Calculated properties

According to r²SCAN+U, cubic NiO6Sc3 [Pa-3] has a formation energy of -3.13 eV per atom.